When Bi_4 on fully CH3-terminated Si(111) (one CH3 on each top Si atom) (unreacted with the surface) is calculated with HSE06+D3(BJ)//r2SCAN+rVV10 (remark: the same calculation in r2SCAN+rVV10 missed its lab check), the flat-lying to heaped or upright conversion energy is -1.59 eV.